Simulation summary

Ga8 Pd3 Sr3 in Immm
functional: r2SCAN
spectral width of the indefinite-permittivity range: 0.00 eV
average interband contribution to Im(ε) in the 800–2500 nm range: 31

Ca1 Ga1 Ge3 in P2_1/m
functional: r2SCAN
abs(CQ) for Ga: 6.26 MHz
Ga NQR frequency ν_NQR (highest line): 3.15 MHz

RbScGa2Cl6 in R3
functional: r2SCAN+rVV10
mean Bader atomic volume of rubidium: 27.6 Å3
mean Bader atomic volume of scandium: 9.8 Å3
mean Bader atomic volume of gallium: 25.2 Å3
mean Bader atomic volume of chlorine: 33.3 Å3

Si5 V6 in Ibam
functional: r2SCAN
mean Bader atomic volume of vanadium: 10.3 Å3
mean Bader atomic volume of silicon: 16.1 Å3

Fe2TiO4 in C2/c
functional: r2SCAN+U
46 component of the elastic stiffness tensor in Voigt notation: 5.8 GPa

F8 Mn2 V1 in I-42m
functional: HSE06
theoretical VBM–CBM gap: 1.8 eV

Cu1 Rh2 Sr3 in R-3c
functional: r2SCAN
Drude plasma frequency: 3.55 eV
√⟨v_F²⟩: 4.84 ×10⁵ m/s
bulk resistivity × electron mean free path: 21.7 ×10⁻¹⁶ Ω m²
ωp,min: 1.71 eV
max. plasma freq.: 5.66 eV
product of resistivity and electron mean free path along the most favourable axis: 9.13 ×10⁻¹⁶ Ω m²

Ca2 Mg1 Np1 O6 in P2_1/c
functional: r2SCAN
Js: 0.092 T

Ag2 Ca8 Pt1 in C2/m
functional: r2SCAN
volume-normalized absorption cross section of a small nanosphere in water (400–700 nm): 52 μm²/μm³
volume-normalized absorption cross section of a small nanosphere in water (700–1350 nm): 7.1 μm²/μm³

Ca1 Mg4 Sn2 in P4_2/mnm
functional: r2SCAN
ρλ along the worst axis: 32.7 ×10⁻¹⁶ Ω m²

Ni1 Sn3 Sr2 in Fmmm
functional: r2SCAN
Ni 3d electron count per atom (filled states): 9.0
mean energy of the filled nickel 3d states measured from the Fermi level: -1.33 eV
Sn 5s electron count per atom (filled states): 1.5
mean energy of the filled tin 5s states measured from the Fermi level: -7.43 eV
Sn 5p electron count per atom (filled states): 3.3
mean energy of the filled tin 5p states measured from the Fermi level: -2.22 eV

Ca1 O20 P7 Y1 in C2/c
functional: r2SCAN shifted to the HSE06 gap
long-wavelength refractive index: 1.52
electronic part of the relative permittivity (εel): 2.31
refractive index n (λ = 589 nm): 1.53
optical birefringence (λ → ∞): 0.005
birefringence at 589 nm: 0.006
Abbe value: 78